Relaxed structures from a DFT study of the reaction O-InEt2* + O3 → O-InEt(OOOEt)* (oxidant's insertion; following O-H* + InEt3 → O-InEt2* + C2H6; the grafted In is bonded to one O and one OH of the surface) on α-cristobalite SiO2(101) with 4.9 single silanols per nm²

They can include metastable forms and reference structures, such as a clean host or a free molecule. Learned potentials proposed many of the starting structures, and made any amorphous part.

A slab (C4H25InO67Si32), relaxed in r2SCAN+rVV10 with the first 40 atoms held:
129
Lattice="12.8567 0 0 -2.0524 12.6918 0 0 0 25" pbc="T T F"
H 7.08 2.814 6
H 3.353 5.987 6
H -0.375 9.16 6
H 8.755 12.333 6
H 1.73 0.184 6.474
H 10.859 3.357 6.474
H 7.132 6.53 6.474
H 3.405 9.703 6.474
O 5.86 1.102 7.332
O 2.133 4.275 7.332
O 11.262 7.448 7.332
O 7.535 10.621 7.332
Si 6.589 2.542 7.355
Si 2.862 5.715 7.355
Si -0.866 8.888 7.355
Si 8.264 12.061 7.355
Si 2.254 0.294 7.843
O 9.266 0.518 7.774
Si 11.383 3.467 7.843
O 5.539 3.691 7.774
Si 7.656 6.64 7.843
O 1.812 6.864 7.774
Si 3.929 9.813 7.843
O 10.942 10.037 7.774
O 0 2.816 7.898
O 9.129 5.989 7.898
O 5.402 9.162 7.898
O 1.675 12.335 7.898
Si 5.232 0.017 8.345
O 2.383 1.84 8.29
Si 1.505 3.19 8.345
O 11.512 5.013 8.29
Si 10.634 6.363 8.345
O 7.785 8.186 8.29
Si 6.907 9.536 8.345
O 4.058 11.358 8.29
O 7.806 2.577 8.414
O 4.078 5.75 8.414
O 0.351 8.923 8.414
O 9.48 12.096 8.414
Si 9.102 1.72 8.848
Si 10.773 11.238 8.848
O 10.408 2.671 8.865
Si 5.378 4.892 8.856
O 6.681 5.847 8.864
Si 1.65 8.07 8.863
O 2.958 9.015 8.863
O -0.775 12.186 8.867
O 5.286 0.623 9.837
O 1.553 3.798 9.839
O 10.673 6.998 9.827
O 6.949 10.169 9.824
O 8.868 1.155 10.339
O 10.506 10.664 10.334
O 5.192 4.336 10.362
O 1.45 7.567 10.392
O 9.224 5.303 11.212
O 5.488 8.491 11.224
O 1.756 11.651 11.242
Si 4.619 0.362 11.28
O 0.069 2.148 11.251
Si 0.904 3.535 11.289
Si 10.006 6.72 11.261
Si 6.274 9.908 11.258
O 3.615 1.59 11.582
O -0.09 4.768 11.613
O 8.98 7.916 11.61
O 5.256 11.112 11.587
Si 9.38 1.339 11.861
Si 5.656 4.534 11.903
Si 1.9 7.763 11.94
Si 11.02 10.84 11.853
O 10.846 0.693 12.015
O -0.369 10.193 11.995
O 7.139 3.943 12.141
O 3.38 7.161 12.163
O 9.514 2.898 12.271
O 5.74 6.097 12.308
O -1.705 12.394 12.279
O 5.76 0.346 12.429
Si 12.374 1.09 12.351
O 2.05 3.509 12.429
Si 8.694 4.284 12.364
O 11.158 6.715 12.398
Si 4.936 7.493 12.383
O 1.973 9.304 12.43
O 7.43 9.906 12.391
Si 1.125 10.696 12.398
O 8.343 0.57 12.827
Si 3.399 2.671 12.771
O 4.622 3.731 12.845
Si -0.361 5.875 12.757
Si 8.743 9.039 12.752
O 10.013 10.04 12.846
Si 5.062 12.213 12.764
O 0.869 6.92 12.87
O 12.55 1.789 13.806
O 8.933 4.996 13.817
O 5.159 8.22 13.832
O 1.125 11.509 13.783
H 3.191 0.913 14.062
O 3.262 1.874 14.178
H 9.839 4.94 14.152
O -0.685 5.122 14.169
H 8.68 7.378 14.246
H 6.068 8.219 14.161
O 8.418 8.304 14.171
H 4.859 10.503 14.169
O 4.951 11.463 14.197
H -0.353 4.22 14.26
H 0.085 1.202 14.479
H -1.327 8.358 14.525
O -1.26 12.46 15.374
H 3.028 12.496 15.414
H 1.035 8.36 15.461
In 0.237 10.913 15.542
C -1.143 8.23 15.593
H 11.691 7.154 15.797
C 0.205 8.806 16.01
H 10.883 8.692 16.129
C 2.945 12.296 16.481
H 3.031 0.597 16.688
H 3.399 11.329 16.699
O -1.845 12.455 16.652
H 5.621 0.363 16.981
C 1.563 12.422 16.991
H 0.39 8.711 17.08
O -1.379 11.488 17.37
H 1.302 11.996 17.954

A slab (C4H25InO67Si32), relaxed in r2SCAN+rVV10 with the first 40 atoms held:
129
Lattice="12.8567 0 0 -2.0524 12.6918 0 0 0 25" pbc="T T F"
H 7.08 2.814 6
H 3.353 5.987 6
H -0.375 9.16 6
H 8.755 12.333 6
H 1.73 0.184 6.474
H 10.859 3.357 6.474
H 7.132 6.53 6.474
H 3.405 9.703 6.474
O 5.86 1.102 7.332
O 2.133 4.275 7.332
O 11.262 7.448 7.332
O 7.535 10.621 7.332
Si 6.589 2.542 7.355
Si 2.862 5.715 7.355
Si -0.866 8.888 7.355
Si 8.264 12.061 7.355
Si 2.254 0.294 7.843
O 9.266 0.518 7.774
Si 11.383 3.467 7.843
O 5.539 3.691 7.774
Si 7.656 6.64 7.843
O 1.812 6.864 7.774
Si 3.929 9.813 7.843
O 10.942 10.037 7.774
O 0 2.816 7.898
O 9.129 5.989 7.898
O 5.402 9.162 7.898
O 1.675 12.335 7.898
Si 5.232 0.017 8.345
O 2.383 1.84 8.29
Si 1.505 3.19 8.345
O 11.512 5.013 8.29
Si 10.634 6.363 8.345
O 7.785 8.186 8.29
Si 6.907 9.536 8.345
O 4.058 11.358 8.29
O 7.806 2.577 8.414
O 4.078 5.75 8.414
O 0.351 8.923 8.414
O 9.48 12.096 8.414
Si 10.78 11.24 8.848
Si 9.106 1.719 8.851
O 10.407 2.675 8.865
Si 5.375 4.892 8.861
O 6.682 5.843 8.864
Si 1.647 8.067 8.854
O 2.957 9.014 8.864
O -0.775 12.195 8.863
O 5.293 0.644 9.828
O 1.532 3.831 9.825
O 10.63 6.991 9.833
O 6.957 10.147 9.835
O 8.918 1.139 10.349
O 10.575 10.671 10.342
O 5.166 4.347 10.371
O 1.412 7.525 10.356
Si 4.593 0.355 11.247
O 0.052 2.169 11.215
O 5.528 8.437 11.242
O 1.766 11.632 11.18
Si 0.86 3.572 11.263
O 9.19 5.338 11.283
Si 9.976 6.756 11.287
Si 6.296 9.861 11.273
O 3.576 1.568 11.559
O -0.142 4.784 11.616
O 8.971 7.969 11.642
O 5.257 11.071 11.576
Si 9.393 1.348 11.883
Si 5.623 4.514 11.92
Si 1.904 7.718 11.887
Si 11.081 10.884 11.865
O 10.865 0.744 12.138
O 7.102 3.909 12.13
O 3.369 7.069 12.054
O -0.317 10.244 12.077
O -1.645 12.453 12.241
O 9.475 2.907 12.277
O 2.036 9.267 12.326
O 5.745 0.351 12.4
Si 12.413 1.126 12.36
O 2.018 3.541 12.393
Si 8.644 4.289 12.4
O 5.704 6.062 12.376
O 11.153 6.766 12.395
Si 4.897 7.465 12.387
O 7.423 9.907 12.429
Si 1.217 10.671 12.388
Si 3.333 2.66 12.73
Si 5.043 12.212 12.69
O 8.344 0.527 12.815
O 4.593 3.666 12.846
Si -0.385 5.907 12.759
O 0.874 6.918 12.848
Si 8.788 9.103 12.794
O 10.023 10.14 12.827
O -0.217 1.816 13.822
O 5.088 8.255 13.787
O 1.411 11.457 13.767
O 8.802 4.936 13.88
H 3.14 0.882 14.041
O 3.014 1.843 14.108
O 4.775 11.426 14.129
H 0.69 1.782 14.156
H 9.7 5.08 14.203
O -0.71 5.192 14.185
H 5.185 10.547 14.192
H -0.415 4.283 14.302
O 8.719 8.46 14.276
H 8.11 7.732 14.425
H 4.354 8.355 14.436
H 0.803 8.706 14.738
H 5.724 1.702 14.981
H 11.21 9.123 15.148
H -0.724 10.626 15.222
In 2.738 11.313 15.34
O 3.292 9.292 15.376
C 0.385 8.852 15.736
C -0.885 9.665 15.712
H 7.014 0.934 15.906
C 6.013 1.362 15.977
H 0.248 7.882 16.217
O 1.34 9.6 16.529
C 5.007 0.372 16.559
H 4.011 0.813 16.631
H 6.081 2.251 16.609
O 2.594 8.871 16.555
H -1.263 9.833 16.72
H 5.295 0.041 17.557

A slab (C4H25InO67Si32), relaxed in r2SCAN+rVV10 with the first 40 atoms held:
129
Lattice="12.8567 0 0 -2.0524 12.6918 0 0 0 25" pbc="T T F"
H 7.08 2.814 6
H 3.353 5.987 6
H -0.375 9.16 6
H 8.755 12.333 6
H 1.73 0.184 6.474
H 10.859 3.357 6.474
H 7.132 6.53 6.474
H 3.405 9.703 6.474
O 5.86 1.102 7.332
O 2.133 4.275 7.332
O 11.262 7.448 7.332
O 7.535 10.621 7.332
Si 6.589 2.542 7.355
Si 2.862 5.715 7.355
Si -0.866 8.888 7.355
Si 8.264 12.061 7.355
Si 2.254 0.294 7.843
O 9.266 0.518 7.774
Si 11.383 3.467 7.843
O 5.539 3.691 7.774
Si 7.656 6.64 7.843
O 1.812 6.864 7.774
Si 3.929 9.813 7.843
O 10.942 10.037 7.774
O 0 2.816 7.898
O 9.129 5.989 7.898
O 5.402 9.162 7.898
O 1.675 12.335 7.898
Si 5.232 0.017 8.345
O 2.383 1.84 8.29
Si 1.505 3.19 8.345
O 11.512 5.013 8.29
Si 10.634 6.363 8.345
O 7.785 8.186 8.29
Si 6.907 9.536 8.345
O 4.058 11.358 8.29
O 7.806 2.577 8.414
O 4.078 5.75 8.414
O 0.351 8.923 8.414
O 9.48 12.096 8.414
Si 9.108 1.719 8.854
O 10.407 2.677 8.866
Si 5.379 4.894 8.855
O 6.681 5.849 8.863
Si 1.65 8.065 8.853
O 2.954 9.019 8.863
Si 10.777 11.237 8.853
O -0.776 12.192 8.864
O 5.217 0.643 9.84
O 1.515 3.844 9.814
O 10.651 7.006 9.824
O 6.964 10.182 9.816
O 1.468 7.48 10.348
O 10.55 10.655 10.341
O 8.933 1.148 10.36
O 5.201 4.345 10.365
O 0.087 2.169 11.246
O 9.203 5.339 11.243
O 5.456 8.525 11.193
Si 6.263 9.928 11.233
Si 4.545 0.422 11.297
Si 0.849 3.6 11.258
Si 9.98 6.763 11.263
O 1.692 11.714 11.289
O 5.246 11.147 11.531
O -0.187 4.799 11.585
O 8.949 7.962 11.597
O 3.591 1.666 11.674
Si 9.41 1.355 11.896
Si 5.658 4.567 11.904
Si 1.922 7.718 11.886
Si 11.055 10.85 11.869
O -0.347 10.201 12.064
O 10.882 0.77 12.169
O 7.127 3.958 12.177
O 3.401 7.118 12.159
O 2.041 9.279 12.249
O -1.671 12.416 12.24
O 9.483 2.917 12.289
O 5.786 6.137 12.282
O 5.748 0.408 12.401
Si 12.444 1.119 12.387
O 2.014 3.663 12.367
Si 8.682 4.313 12.39
O 11.135 6.789 12.396
Si 4.945 7.51 12.356
O 7.39 9.946 12.392
Si 1.174 10.649 12.423
Si -0.397 5.921 12.736
Si 8.723 9.089 12.741
Si 5.029 12.256 12.68
O 8.352 0.542 12.829
Si 3.322 2.809 12.804
O 0.876 6.914 12.828
O 9.989 10.085 12.828
O 4.604 3.806 12.857
O -0.151 1.787 13.848
O 5.202 8.264 13.794
O 8.935 4.997 13.851
O 1.35 11.26 13.871
H 6.106 8.176 14.134
H 5.101 10.494 14.076
O 4.746 11.4 14.083
H 0.767 1.772 14.163
O 2.924 2.208 14.238
H 9.852 4.974 14.162
O -0.75 5.201 14.156
O 8.355 8.367 14.157
H -0.327 4.356 14.344
H 8.752 7.507 14.333
H 6.228 2.275 14.363
H 3.564 1.644 14.757
H 7.852 2.494 15.034
H 2.81 8.108 15.009
H 6.545 4.608 15.226
C 6.786 2.488 15.279
In 2.765 11.33 15.327
O 4.576 0.669 15.5
C 6.345 3.785 15.913
H 1.345 8.536 15.887
C 2.421 8.382 15.99
H 5.277 3.768 16.127
O 6.691 1.358 16.159
O 5.331 1.216 16.591
H 2.568 7.521 16.649
H 4.212 9.473 16.595
C 3.131 9.611 16.552
H 6.89 3.968 16.84
H 2.795 9.854 17.561

A slab (C4H25InO67Si32), relaxed in r2SCAN+rVV10 with the first 40 atoms held:
129
Lattice="12.8567 0 0 -2.0524 12.6918 0 0 0 25" pbc="T T F"
H 7.08 2.814 6
H 3.353 5.987 6
H -0.375 9.16 6
H 8.755 12.333 6
H 1.73 0.184 6.474
H 10.859 3.357 6.474
H 7.132 6.53 6.474
H 3.405 9.703 6.474
O 5.86 1.102 7.332
O 2.133 4.275 7.332
O 11.262 7.448 7.332
O 7.535 10.621 7.332
Si 6.589 2.542 7.355
Si 2.862 5.715 7.355
Si -0.866 8.888 7.355
Si 8.264 12.061 7.355
Si 2.254 0.294 7.843
O 9.266 0.518 7.774
Si 11.383 3.467 7.843
O 5.539 3.691 7.774
Si 7.656 6.64 7.843
O 1.812 6.864 7.774
Si 3.929 9.813 7.843
O 10.942 10.037 7.774
O 0 2.816 7.898
O 9.129 5.989 7.898
O 5.402 9.162 7.898
O 1.675 12.335 7.898
Si 5.232 0.017 8.345
O 2.383 1.84 8.29
Si 1.505 3.19 8.345
O 11.512 5.013 8.29
Si 10.634 6.363 8.345
O 7.785 8.186 8.29
Si 6.907 9.536 8.345
O 4.058 11.358 8.29
O 7.806 2.577 8.414
O 4.078 5.75 8.414
O 0.351 8.923 8.414
O 9.48 12.096 8.414
Si 9.108 1.72 8.852
O 10.407 2.678 8.866
Si 5.378 4.894 8.856
O 6.681 5.848 8.863
Si 1.65 8.065 8.854
O 2.954 9.019 8.863
Si 10.778 11.237 8.853
O -0.777 12.193 8.863
O 5.216 0.646 9.838
O 1.512 3.843 9.815
O 10.648 7.003 9.825
O 6.966 10.182 9.816
O 1.466 7.484 10.349
O 10.557 10.656 10.342
O 8.935 1.147 10.357
O 5.201 4.346 10.368
O 5.459 8.519 11.188
Si 6.26 9.925 11.229
Si 4.537 0.425 11.292
O 0.072 2.178 11.252
Si 0.844 3.604 11.258
O 9.197 5.343 11.253
Si 9.975 6.766 11.265
O 1.682 11.718 11.279
O 5.235 11.138 11.521
O -0.187 4.809 11.583
O 8.947 7.968 11.596
O 3.585 1.67 11.669
Si 9.405 1.356 11.893
Si 5.654 4.566 11.91
Si 1.919 7.726 11.887
Si 11.054 10.856 11.873
O -0.349 10.21 12.085
O 10.874 0.771 12.181
O 7.123 3.956 12.183
O 3.397 7.124 12.159
O 2.038 9.286 12.249
O -1.676 12.424 12.238
O 9.477 2.917 12.288
O 5.779 6.136 12.286
O 5.74 0.404 12.396
Si 12.437 1.125 12.392
O 2.008 3.662 12.369
Si 8.676 4.313 12.397
O 11.13 6.794 12.399
Si 4.942 7.511 12.355
O 7.385 9.95 12.391
Si 1.177 10.66 12.427
Si -0.399 5.929 12.736
Si 8.719 9.095 12.74
Si 5.019 12.25 12.666
O 8.342 0.537 12.815
Si 3.318 2.81 12.803
O 0.871 6.924 12.83
O 9.982 10.094 12.829
O 4.6 3.805 12.861
O 5.197 8.275 13.788
O -0.156 1.788 13.855
O 8.931 4.989 13.862
O 1.372 11.284 13.867
H 6.099 8.184 14.133
H 5.083 10.486 14.062
O 4.749 11.4 14.076
H 0.764 1.773 14.166
O 2.914 2.2 14.234
H 9.854 4.992 14.155
O -0.752 5.205 14.154
O 8.352 8.374 14.157
H -0.322 4.364 14.344
H 8.743 7.511 14.33
H 3.585 1.689 14.759
H 6.908 1.99 14.782
H 2.811 8.171 15.042
H 9.3 2.527 15.232
In 2.777 11.395 15.335
O 4.711 0.752 15.439
H 9.038 0.792 15.423
C 8.795 1.771 15.836
C 7.307 2.022 15.802
H 1.31 8.621 15.844
C 2.377 8.456 16.002
H 7.042 2.98 16.257
O 6.71 0.967 16.574
C 3.071 9.684 16.589
O 5.306 1.207 16.669
H 2.483 7.599 16.672
H 4.148 9.538 16.683
H 9.177 1.829 16.856
H 2.69 9.937 17.579

A slab (C4H25InO67Si32), relaxed in r2SCAN+rVV10 with the first 40 atoms held:
129
Lattice="12.8567 0 0 -2.0524 12.6918 0 0 0 25" pbc="T T F"
H 7.08 2.814 6
H 3.353 5.987 6
H -0.375 9.16 6
H 8.755 12.333 6
H 1.73 0.184 6.474
H 10.859 3.357 6.474
H 7.132 6.53 6.474
H 3.405 9.703 6.474
O 5.86 1.102 7.332
O 2.133 4.275 7.332
O 11.262 7.448 7.332
O 7.535 10.621 7.332
Si 6.589 2.542 7.355
Si 2.862 5.715 7.355
Si -0.866 8.888 7.355
Si 8.264 12.061 7.355
Si 2.254 0.294 7.843
O 9.266 0.518 7.774
Si 11.383 3.467 7.843
O 5.539 3.691 7.774
Si 7.656 6.64 7.843
O 1.812 6.864 7.774
Si 3.929 9.813 7.843
O 10.942 10.037 7.774
O 0 2.816 7.898
O 9.129 5.989 7.898
O 5.402 9.162 7.898
O 1.675 12.335 7.898
Si 5.232 0.017 8.345
O 2.383 1.84 8.29
Si 1.505 3.19 8.345
O 11.512 5.013 8.29
Si 10.634 6.363 8.345
O 7.785 8.186 8.29
Si 6.907 9.536 8.345
O 4.058 11.358 8.29
O 7.806 2.577 8.414
O 4.078 5.75 8.414
O 0.351 8.923 8.414
O 9.48 12.096 8.414
Si 9.106 1.72 8.85
Si 10.78 11.24 8.848
O 10.407 2.675 8.865
Si 5.375 4.891 8.86
O 6.681 5.843 8.865
Si 1.648 8.068 8.854
O 2.957 9.015 8.864
O -0.775 12.195 8.863
O 5.294 0.645 9.827
O 1.532 3.833 9.824
O 10.627 6.99 9.834
O 6.949 10.15 9.835
O 8.922 1.135 10.346
O 10.575 10.673 10.344
O 5.164 4.337 10.366
O 1.422 7.525 10.358
Si 4.592 0.361 11.246
O 0.053 2.172 11.214
O 1.77 11.637 11.182
Si 0.859 3.577 11.261
O 9.178 5.354 11.295
Si 9.974 6.765 11.292
O 5.523 8.448 11.256
Si 6.29 9.872 11.275
O 3.573 1.572 11.554
O -0.143 4.789 11.614
O 8.978 7.987 11.645
O 5.255 11.084 11.582
Si 9.399 1.355 11.877
Si 5.626 4.507 11.913
Si 1.91 7.721 11.89
Si 11.085 10.887 11.865
O 10.868 0.746 12.139
O 7.103 3.894 12.122
O 3.374 7.074 12.071
O -0.313 10.246 12.074
O -1.642 12.456 12.239
O 9.487 2.917 12.257
O 2.04 9.27 12.327
O 5.743 0.364 12.401
Si 12.417 1.129 12.359
O 2.017 3.547 12.391
Si 8.64 4.289 12.4
O 5.714 6.057 12.355
O 11.153 6.769 12.399
Si 4.907 7.458 12.395
O 7.424 9.926 12.425
Si 1.22 10.673 12.387
Si 3.331 2.664 12.727
Si 5.044 12.232 12.69
O 8.346 0.545 12.812
O 4.593 3.667 12.844
Si -0.384 5.911 12.759
O 0.874 6.923 12.847
Si 8.785 9.12 12.795
O 10.031 10.143 12.834
O -0.212 1.819 13.821
O 5.125 8.211 13.811
O 1.411 11.458 13.769
O 8.783 4.91 13.89
H 3.135 0.884 14.034
O 3.009 1.845 14.103
O 4.779 11.463 14.139
H 0.697 1.791 14.151
H 9.672 5.108 14.209
O -0.697 5.196 14.187
H 5.227 10.609 14.239
H -0.426 4.277 14.291
O 8.692 8.486 14.28
H 4.384 8.366 14.442
H 7.952 7.901 14.468
H 0.859 8.684 14.728
H 5.707 1.719 15.002
H 11.259 9.061 15.139
H -0.699 10.577 15.222
In 2.736 11.326 15.342
O 3.34 9.318 15.371
C 0.437 8.817 15.726
C -0.845 9.61 15.706
H 6.99 0.963 15.945
C 5.984 1.381 16.003
H 0.316 7.842 16.2
O 2.647 8.87 16.544
O 1.38 9.575 16.524
C 4.979 0.382 16.57
H 3.979 0.815 16.631
H 6.035 2.272 16.635
H -1.226 9.767 16.715
H 5.256 0.049 17.571
